{"formula": "monoclinic MnPt8Zn2", "sg": "C2/m", "xc": "DFT (r2SCAN)", "N(EF) [per eV per atom]": 0.63}
{"formula": "monoclinic RbCuAl(PO4)2", "sg": "P2_1/c", "xc": "r²SCAN shifted to the HSE06 gap", "long-wavelength limit of the optical refractive index n∞": 1.61, "ε∞": 2.60, "refractive index at 589 nm": 1.63, "Δn (long-wavelength limit)": 0.033, "optical birefringence at 589 nm": 0.038, "Abbe number (νd)": 50}
{"formula": "hexagonal LaAg2Al3", "sg": "P6/mmm", "xc": "DFT (r2SCAN)", "compression modulus [GPa]": 90}
{"formula": "monoclinic Cu(IO3)2·2H2O", "sg": "P2_1/c", "xc": "r²SCAN+rVV10", "band gap pressure coefficient [meV/GPa]": -50.9, "calculated band gap volume deformation potential [eV]": 1.69, "calculated dE_g^dir/d ln V [eV]": 1.69, "logarithmic volume derivative of the magnetic moment": 0.08, "B [GPa]": 33.1}
{"formula": "orthorhombic MgPb2As2", "sg": "Cmc2_1", "xc": "r²SCAN+rVV10", "mean Mg Bader volume [Å³]": 6.9, "mean Pb Bader volume [Å³]": 29.5, "mean As Bader volume [Å³]": 34.9}
{"formula": "Ag5Zn2", "sg": "C2/c", "xc": "DFT (r2SCAN)", "bare conduction-electron plasma energy Ep [eV]": 7.71, "smallest principal Drude plasma energy ħω_p [eV]": 6.63, "lowest-energy plasmon [eV]": 7.46, "plasmonic FOM (−Re ε/Im ε) at 633 nm": 4.1, "solar absorptance at zero transmittance [%]": 13, "daylight transmittance of a 10 nm film [%]": 40}
{"formula": "monoclinic Na2CeCu2Se4", "sg": "C2/m", "xc": "DFT (r2SCAN)", "number of electrons in occupied 5d states per Ce atom": 2.2, "number of electrons in occupied 4f states per Ce atom": 1.1, "DOS-weighted average of E − E_VBM over occupied Ce 4f states [eV]": -1.21, "number of electrons in occupied 3d states per Cu atom": 9.7, "DOS-weighted average of E − E_VBM over occupied Cu 3d states [eV]": -2.19, "number of electrons in occupied 4p states per Se atom": 4.8}
{"formula": "Am2TaVO6", "sg": "P21/c", "xc": "r²SCAN+U", "magnetization [T]": 0.92, "DOS spin polarization at EF [%]": 99}